DFT results

- TiSi4C5 (I-4): PET-OMAD-S (machine-learned potential) C44 133.3 GPa, isotropic Poisson ratio (VRH) 0.271, polycrystalline longitudinal sound velocity 10.09 km/s, polycrystalline shear wave velocity 5.654 km/s, Debye temperature from elastic wave velocities 844.8 K